Computed values

## Na2U2SiO8F2 [I41/amd]
DFT-r2SCAN results
average Bader charge of Na: 0.92 e
average Bader charge of U: 3.12 e
average Bader charge of Si: 3.32 e
average Bader charge of O: -1.23 e
average Bader charge of F: -0.77 e